Calculated properties

Crystal  Symmetry  System  Method  Result
ordered MgS0.25Te0.75  P3m1  neutral H interstitial (H_{i}), 32-atom cell  HSE06@PBE  calculated gap between filled and empty levels 1.223 eV; net spin moment of the cell 1 μB; largest spin moment on one atom 0.163 μB
hexagonal-diamond Ge  P63/mmc  (0001) surface, 6.7 Å film, hydrogen-capped  RPBE  ionization energy 4.07 eV
PdPtTe2  P21/m  -  DFT-PBEsol  shortest distance between two atoms 2.592 Å
ordered In1.5Al0.5O3  Cm  -  MACE-MPA-0 (machine-learned potential)  shear modulus (Hill average) 44.51 GPa; Young's modulus (Hill average) 117.6 GPa; highest zone-centre vibration of the computed cell 668.6 cm⁻¹; Poisson's ratio (Hill average) 0.321; longitudinal speed of sound in a polycrystal 5.390 km/s; transverse speed of sound in a polycrystal 2.766 km/s